First-principles data

formula & space group & case & method & remark & result \\
\hline
pyrite-type SiAs2 & - & p-type conduction & r2SCAN + spin-orbit coupling & The undoped crystal's own electrons and holes change the coefficient by 10 μV/K or more up to 10²¹ per cm³ at 300 K, up to 10²¹ at 600 K and up to 10²¹ at 900 K, and the second set's often at heavier doping and lower temperature too. Those values hang on the overlap, and on giving electrons and holes the same relaxation time. r2SCAN can close a real gap. HSE06 gives these bands no gap & S at carrier concentration 1e+18 cm⁻³ and T = 900 K 11 μV K⁻¹; S at carrier concentration 1e+19 cm⁻³ and T = 900 K 11 μV K⁻¹; S at carrier concentration 1e+20 cm⁻³ and T = 900 K 11 μV K⁻¹; S at carrier concentration 1e+21 cm⁻³ and T = 900 K 12 μV K⁻¹ \\
In2Se5 & Cc & p-type conduction & HSE06 + spin-orbit coupling & - & S at carrier concentration 1e+18 cm⁻³ and T = 900 K 726 μV K⁻¹; S at carrier concentration 1e+19 cm⁻³ and T = 900 K 528 μV K⁻¹; S at carrier concentration 1e+20 cm⁻³ and T = 900 K 330 μV K⁻¹; S at carrier concentration 1e+21 cm⁻³ and T = 900 K 136 μV K⁻¹ \\
Ba2HfTe2S2 & I4/mmm & holes & r2SCAN + spin-orbit coupling & The undoped crystal's own electrons and holes change the coefficient by 10 μV/K or more up to 10¹⁸ per cm³ at 300 K, up to 10¹⁹ at 600 K and up to 10²⁰ at 900 K, and the second set's often at heavier doping and lower temperature too. Those values, of which some even have their sign reversed, hang on the gap, and on giving electrons and holes the same relaxation time. r2SCAN usually makes a gap too narrow. HSE06 gives these bands a gap of 0.56 eV & S at carrier concentration 1e+18 cm⁻³ and T = 900 K -68 μV K⁻¹; S at carrier concentration 1e+19 cm⁻³ and T = 900 K 23 μV K⁻¹; S at carrier concentration 1e+20 cm⁻³ and T = 900 K 192 μV K⁻¹; S at carrier concentration 1e+21 cm⁻³ and T = 900 K 92 μV K⁻¹ \\
Li3Ga(BO3)2 & P-1 & p-type conduction & r2SCAN + spin-orbit coupling & The holes are so heavy that they may hop rather than move in bands, which the calculation assumes & S at carrier concentration 1e+18 cm⁻³ and T = 900 K 811 μV K⁻¹; S at carrier concentration 1e+19 cm⁻³ and T = 900 K 612 μV K⁻¹; S at carrier concentration 1e+20 cm⁻³ and T = 900 K 414 μV K⁻¹; S at carrier concentration 1e+21 cm⁻³ and T = 900 K 214 μV K⁻¹ \\
Cs4PbCl6 & R-3c & p-type conduction & HSE06 + spin-orbit coupling & The holes are so heavy that they may hop rather than move in bands, which the calculation assumes & S at carrier concentration 1e+18 cm⁻³ and T = 900 K 760 μV K⁻¹; S at carrier concentration 1e+19 cm⁻³ and T = 900 K 562 μV K⁻¹; S at carrier concentration 1e+20 cm⁻³ and T = 900 K 362 μV K⁻¹; S at carrier concentration 1e+21 cm⁻³ and T = 900 K 150 μV K⁻¹ \\
Nb2Se9 & P-1 & mobile electrons & HSE06 + spin-orbit coupling & - & S at carrier concentration 1e+18 cm⁻³ and T = 900 K -727 μV K⁻¹; S at carrier concentration 1e+19 cm⁻³ and T = 900 K -531 μV K⁻¹; S at carrier concentration 1e+20 cm⁻³ and T = 900 K -333 μV K⁻¹; S at carrier concentration 1e+21 cm⁻³ and T = 900 K -136 μV K⁻¹ \\
Zn3InGaO6 & R3m & p-type conduction & HSE06 + spin-orbit coupling & - & S at carrier concentration 1e+18 cm⁻³ and T = 900 K 745 μV K⁻¹; S at carrier concentration 1e+19 cm⁻³ and T = 900 K 547 μV K⁻¹; S at carrier concentration 1e+20 cm⁻³ and T = 900 K 349 μV K⁻¹; S at carrier concentration 1e+21 cm⁻³ and T = 900 K 162 μV K⁻¹ \\
PbTi4(PO4)6 & R-3 & p-type conduction & r2SCAN + spin-orbit coupling & The holes are so heavy that they may hop rather than move in bands, which the calculation assumes & S at carrier concentration 1e+18 cm⁻³ and T = 900 K 857 μV K⁻¹; S at carrier concentration 1e+19 cm⁻³ and T = 900 K 659 μV K⁻¹; S at carrier concentration 1e+20 cm⁻³ and T = 900 K 460 μV K⁻¹; S at carrier concentration 1e+21 cm⁻³ and T = 900 K 262 μV K⁻¹ \\
In4GeS4 & Pa-3 & holes & r2SCAN + spin-orbit coupling & - & S at carrier concentration 1e+18 cm⁻³ and T = 900 K 702 μV K⁻¹; S at carrier concentration 1e+19 cm⁻³ and T = 900 K 504 μV K⁻¹; S at carrier concentration 1e+20 cm⁻³ and T = 900 K 307 μV K⁻¹; S at carrier concentration 1e+21 cm⁻³ and T = 900 K 119 μV K⁻¹ \\
Mg2TaN3 & Cmc21 & mobile electrons & HSE06 + spin-orbit coupling & - & S at carrier concentration 1e+18 cm⁻³ and T = 900 K -698 μV K⁻¹; S at carrier concentration 1e+19 cm⁻³ and T = 900 K -500 μV K⁻¹; S at carrier concentration 1e+20 cm⁻³ and T = 900 K -306 μV K⁻¹; S at carrier concentration 1e+21 cm⁻³ and T = 900 K -139 μV K⁻¹ \\
Fe3Al2Si3 & P-1 & mobile electrons & r2SCAN + spin-orbit coupling & The undoped crystal's own electrons and holes change the coefficient by 10 μV/K or more up to 10¹⁸ per cm³ at 300 K, up to 10²⁰ at 600 K and up to 10²¹ at 900 K, and the second set's often at heavier doping and lower temperature too. Those values, of which some even have their sign reversed, hang on the gap, and on giving electrons and holes the same relaxation time. HSE06 gives these bands a gap of 1.00 eV & S at carrier concentration 1e+18 cm⁻³ and T = 900 K 190 μV K⁻¹; S at carrier concentration 1e+19 cm⁻³ and T = 900 K 179 μV K⁻¹; S at carrier concentration 1e+20 cm⁻³ and T = 900 K 18 μV K⁻¹; S at carrier concentration 1e+21 cm⁻³ and T = 900 K -246 μV K⁻¹ \\
ScAlWO6 & P-31c & electrons & HSE06 + spin-orbit coupling & - & S at carrier concentration 1e+18 cm⁻³ and T = 900 K -772 μV K⁻¹; S at carrier concentration 1e+19 cm⁻³ and T = 900 K -573 μV K⁻¹; S at carrier concentration 1e+20 cm⁻³ and T = 900 K -376 μV K⁻¹; S at carrier concentration 1e+21 cm⁻³ and T = 900 K -182 μV K⁻¹ \\
Rb2Bi2(SeO3)3F2 & Cm & p-type conduction & r2SCAN + spin-orbit coupling & - & S at carrier concentration 1e+18 cm⁻³ and T = 900 K 741 μV K⁻¹; S at carrier concentration 1e+19 cm⁻³ and T = 900 K 542 μV K⁻¹; S at carrier concentration 1e+20 cm⁻³ and T = 900 K 343 μV K⁻¹; S at carrier concentration 1e+21 cm⁻³ and T = 900 K 141 μV K⁻¹ \\
ZnMoN2 & P63/mmc & p-type conduction & r2SCAN + spin-orbit coupling & The undoped crystal's own electrons and holes change the coefficient by 10 μV/K or more up to 10¹⁹ per cm³ at 600 K and up to 10¹⁹ at 900 K, and the second set's often at heavier doping and lower temperature too. Those values, of which some even have their sign reversed, hang on the gap, and on giving electrons and holes the same relaxation time. r2SCAN usually makes a gap too narrow. HSE06 gives these bands a gap of 0.98 eV & S at carrier concentration 1e+18 cm⁻³ and T = 900 K -90 μV K⁻¹; S at carrier concentration 1e+19 cm⁻³ and T = 900 K 100 μV K⁻¹; S at carrier concentration 1e+20 cm⁻³ and T = 900 K 214 μV K⁻¹; S at carrier concentration 1e+21 cm⁻³ and T = 900 K 71 μV K⁻¹ \\
MgBeTe2 & I-42d & electrons & HSE06 + spin-orbit coupling & - & S at carrier concentration 1e+18 cm⁻³ and T = 900 K -539 μV K⁻¹; S at carrier concentration 1e+19 cm⁻³ and T = 900 K -344 μV K⁻¹; S at carrier concentration 1e+20 cm⁻³ and T = 900 K -181 μV K⁻¹ \\
CaLa2PtO6 & P21/c & mobile electrons & HSE06 + spin-orbit coupling & - & S at carrier concentration 1e+18 cm⁻³ and T = 900 K -817 μV K⁻¹; S at carrier concentration 1e+19 cm⁻³ and T = 900 K -618 μV K⁻¹; S at carrier concentration 1e+20 cm⁻³ and T = 900 K -420 μV K⁻¹; S at carrier concentration 1e+21 cm⁻³ and T = 900 K -224 μV K⁻¹ \\
MgCrO4 & C2/m & electrons & HSE06 + spin-orbit coupling & The electrons are so heavy that they may hop rather than move in bands, which the calculation assumes & S at carrier concentration 1e+18 cm⁻³ and T = 900 K -826 μV K⁻¹; S at carrier concentration 1e+19 cm⁻³ and T = 900 K -628 μV K⁻¹; S at carrier concentration 1e+20 cm⁻³ and T = 900 K -429 μV K⁻¹; S at carrier concentration 1e+21 cm⁻³ and T = 900 K -231 μV K⁻¹ \\
Ba3TiS5 & I4/mcm & mobile electrons & HSE06 + spin-orbit coupling & - & S at carrier concentration 1e+18 cm⁻³ and T = 900 K -714 μV K⁻¹; S at carrier concentration 1e+19 cm⁻³ and T = 900 K -516 μV K⁻¹; S at carrier concentration 1e+20 cm⁻³ and T = 900 K -318 μV K⁻¹; S at carrier concentration 1e+21 cm⁻³ and T = 900 K -118 μV K⁻¹ \\
Bi2In2Se5 & P-3m1 & mobile electrons & HSE06 + spin-orbit coupling & - & S at carrier concentration 1e+18 cm⁻³ and T = 900 K 8 μV K⁻¹; S at carrier concentration 1e+19 cm⁻³ and T = 900 K 8 μV K⁻¹; S at carrier concentration 1e+20 cm⁻³ and T = 900 K 5 μV K⁻¹; S at carrier concentration 1e+21 cm⁻³ and T = 900 K -29 μV K⁻¹ \\
SrNb4O11 & P6322 & p-type conduction & HSE06 + spin-orbit coupling & - & S at carrier concentration 1e+18 cm⁻³ and T = 900 K 811 μV K⁻¹; S at carrier concentration 1e+19 cm⁻³ and T = 900 K 612 μV K⁻¹; S at carrier concentration 1e+20 cm⁻³ and T = 900 K 415 μV K⁻¹; S at carrier concentration 1e+21 cm⁻³ and T = 900 K 220 μV K⁻¹ \\
BaCu2F8 & C2 & electrons & HSE06 + spin-orbit coupling & The electrons are so heavy that they may hop rather than move in bands, which the calculation assumes & S at carrier concentration 1e+18 cm⁻³ and T = 900 K -853 μV K⁻¹; S at carrier concentration 1e+19 cm⁻³ and T = 900 K -655 μV K⁻¹; S at carrier concentration 1e+20 cm⁻³ and T = 900 K -456 μV K⁻¹; S at carrier concentration 1e+21 cm⁻³ and T = 900 K -255 μV K⁻¹ \\
Tl2P2S6 & Immm & p-type conduction & r2SCAN + spin-orbit coupling & - & S at carrier concentration 1e+18 cm⁻³ and T = 900 K 770 μV K⁻¹; S at carrier concentration 1e+19 cm⁻³ and T = 900 K 572 μV K⁻¹; S at carrier concentration 1e+20 cm⁻³ and T = 900 K 374 μV K⁻¹; S at carrier concentration 1e+21 cm⁻³ and T = 900 K 176 μV K⁻¹ \\
Zn4BeS5 & I-4m2 & p-type conduction & r2SCAN + spin-orbit coupling & - & S at carrier concentration 1e+18 cm⁻³ and T = 900 K 705 μV K⁻¹; S at carrier concentration 1e+19 cm⁻³ and T = 900 K 507 μV K⁻¹; S at carrier concentration 1e+20 cm⁻³ and T = 900 K 313 μV K⁻¹; S at carrier concentration 1e+21 cm⁻³ and T = 900 K 147 μV K⁻¹ \\
Ba3MoO6 & R-3 & mobile electrons & r2SCAN + spin-orbit coupling & - & S at carrier concentration 1e+18 cm⁻³ and T = 900 K -760 μV K⁻¹; S at carrier concentration 1e+19 cm⁻³ and T = 900 K -562 μV K⁻¹; S at carrier concentration 1e+20 cm⁻³ and T = 900 K -364 μV K⁻¹; S at carrier concentration 1e+21 cm⁻³ and T = 900 K -172 μV K⁻¹ \\